First-principles data

Q: What does r2SCAN give for NaCuB3Se (I4/mmm)?
A: The E_form is -0.3 eV/atom.

Task: estimate the r2SCAN result for GeMoO4 (Cmmm).
Answer: E_form -1.9 eV/atom